perovskite LaScO$_{3}$ was studied in DFT-PBE, where its energy of formation equals -3.50 eV per atom.